DFT results

| Crystal | Space group | Case | Functional | Remark | Result |
|---|---|---|---|---|---|
| amorphous Si3N4 with 4.3 NH2 and 4.3 NH per nm² | - | methoxo(methyl)bis(methylcyclopentadienyl)hafnium adsorbed on a full inhibitor layer of acetic acid (bound by AcOH + NH2* → C2H3O2* + NH3; 4.3 per nm²), 1.16 nm² cell | HSE06-D3(BJ)//r²SCAN+rVV10 | not checked against measurements; one patch of a glass that a learned potential made; the slab has a lower form | E_ads of the molecule (negative = bound) -0.87 eV |
| H2 adsorbed on Ru(0001) precovered with 1.3 cymene per nm² | - | 1.59 nm² cell, cymene: p-cymene | r²SCAN+rVV10//rev-vdW-DF2 | the same calculation in rev-vdW-DF2 missed its lab check on clean surfaces; an adsorbed state may be short-lived | adsorption energy ΔE_ads (exothermic negative) -0.57 eV |
| a-In–Ga–Zn–O with cation ratio In:Ga:Zn = 1:3:2 | - | O atom (neighbours Ga at 1.84 Å (which has 4 O), Ga at 1.88 Å (3 O), Zn at 2.03 Å (4 O), Zn at 2.37 Å (5 O); 2.85 Å from the defect) at an O vacancy (charge +1; the missing O was bonded to 1 In, 1 Ga and 2 Zn; nearest metals Ga at 1.6 Å, Zn at 1.8 Å, In at 2.6 Å, Zn at 2.8 Å and Ga at 3.4 Å) | r2SCAN | not checked against measurements; a learned potential made the glass; this form is never the stable one in HSE06 | ¹⁷O isotropic hfcc -53.1 MHz; ¹⁷O hyperfine coupling Axx (smallest-magnitude principal value) -41.9 MHz; oxygen-17 principal hyperfine parameter A of intermediate magnitude -42.3 MHz; ¹⁷O hyperfine tensor eigenvalue of greatest magnitude -75.2 MHz |
| As replacing one Si atom at a depth of 0.6 Å in Ni-terminated δ-Ni2Si(100) | - | unit cell with b < a < c, As leaves the site during geometry optimization | r²SCAN+rVV10 on rescaled rev-vdW-DF2 geometries | the same calculation in rev-vdW-DF2 missed its lab check on pure metals; the clean slab may be magnetic | energy change on replacing one silicon atom with arsenic drawn from gaseous AsH3 less 3/2 H2, the removed atom going to solid silicon -0.99 eV |
| reaction Ti(CH3CH(CH3)O)* + H* → Ti* + CH3CH(CH3)OH* on Al-terminated Al3Ti(110) | - | - | optB88-vdW//rev-vdW-DF2 | this method puts whole depositions too far uphill | reaction energy with each species adsorbed separately 1.56 eV |
| glassy InGaZnO4 | - | In atom (bonded to 6 O; 3.70 Å from the defect) at interstitial H (charge -1; as H on metal; nearest metals In at 1.8 Å, Zn at 2.0 Å, Ga at 2.9 Å, Ga at 3.0 Å and Ga at 3.2 Å) | LAK on r²SCAN geometries | such values missed their lab check, which had only other elements; a learned potential made the glass; usually not the lowest form at this charge; includes a lasting rearrangement of the glass | ¹¹⁵In nuclear quadrupole coupling constant (C_Q) -139 MHz |
| hydroxylated monoclinic HfO2(-111), with 2.3 terminal OH and 2.3 bridging OH per nm² | - | surface O atom (bonded to 2 Hf, and to Ta of the adsorbate; 0.6 Å below the adsorbate-free surface's top heavy atom) beside intact adsorbed TaCl5, coverage 0.76 per nm² | HSE06 ΔSCF on r²SCAN+rVV10 geometries | its lab check passed, but had no case like this; a bond of the surface opens | O 1s core-electron binding energy (CEBE) from the adsorbate-free substrate's vacuum level on a scale anchored to one measured line 535.90 eV; O 1s relative binding energy (substrate line set to zero) 0.70 eV |
| P42/nmc-phase Hf0.5Zr0.5O2 whose cation sites are 12.5% La and whose anion sites are 6.25% F | - | zero pressure, one Hf14Zr14La4O60F4 SQS | r2SCAN | the same calculation in r2SCAN+rVV10 missed its lab check; the tetragonal cell is distorted, and is tetragonal only on average | relative energy with respect to the ferroelectric Pca2_1 phase 14.1 meV per formula unit |
| aqueous SiCl2(OH)-Cl + H2O reaction (Si-Cl cleavage) | - | 3 additional explicit water molecules, pure water, associative mechanism | DLPNO-CCSD(T)/CBS//B3LYP-D4 plus ωB97M-V/SMD solvation | this method missed its lab check; in ωB97M-V/SMD it lies below a neighboring minimum, so is no barrier from that side | Gibbs free energy of the second transition state (H transfer) relative to the separated reactants at 25 °C 22.5 kJ/mol |
| gaseous SiMeBr3⁺ | - | doublet, cation of: tribromo(methyl)silane | ωB97X-D3(BJ) | - | minimum stockholder (Hirshfeld) spin population at an individual Br atom 0.00; highest Hirshfeld atomic spin density on any Br atom 0.50 |
| GaAs | P63mc | inclusion of four cubically stacked layers on (0001), both faces together, repeated every 59 Å | TASK on r²SCAN geometries | not checked against measurements | theoretical energy gap Eg of the pristine crystal (no fault) 1.676 eV |
| alpha-Ga2O3 | - | Ta atom occupying a Ga lattice site | r²SCAN with HSE06 band edges + a polaron self-interaction correction | spin-orbit coupling matters here, and is left out; less sure for a partly filled d or f shell; the host's gap may be too narrow | E(2+/+) - E_VBM 4.03 eV; E_CBM - E(2+/+) 0.60 eV |
| aqueous cleavage of the B-N bond of B(OH)2-NHB(NH2)2 (a cluster model of boron nitride) by acid hydrolysis with H3O⁺ | - | 3 extra explicit H2O, [etchant] = 1 M, associative pathway | PBE0-D3(BJ)/SMD//B3LYP-D4 | this method missed its lab check; in ωB97M-V/SMD it lies below a neighboring minimum, so is no barrier from that side | relative Gibbs energy of TS3 (B-N scission, 25 °C, separated reactants = 0) 11.1 kJ/mol |
| hydroxylated hexagonal La2O3(0001) with a surface OH concentration of 10.0 × 10¹⁴ cm⁻² | - | surface O atom (bonded to H and 3 La; 0.3 Å below the surface's top heavy atom; one of 10 alike) | r²SCAN ΔSCF on r²SCAN+rVV10 geometries | its lab check passed, but had no case like this; one of several forms of this termination; the surface is metastable, as it has a lower form; the substrate's O line converged slowly | O 1s CLS in the initial-state approximation, relative to the substrate peak 1.10 eV |
| alpha-Al2O3 | R-3c, #167 | C atom occupying an Al lattice site, net charge +3, near-C3 geometry, strictly C1 | HSE06 at r²SCAN's lattice | - | average distance between the defect C atom and 3 neighboring O atoms 1.292 Å |
| loss of one H atom from adsorbed CH3CH2CH3 to the surface, forming CH3CHCH3* and H*, on Si-terminated NiSi2(111) | - | - | harmonic transition-state theory on optB88-vdW//rev-vdW-DF2 | the same calculation in rev-vdW-DF2 missed its lab check on barriers | log10 kf(200 °C) in s⁻¹ -3.1; log10 kf(300 °C) in s⁻¹ -0.5; log10 kf(400 °C) in s⁻¹ 1.4; log10 of the reverse reaction rate per site in s⁻¹ at unit coverages and 300 °C -3.1; log₁₀ of the surface reaction probability per collision from the gas phase at 300 °C -12.7 |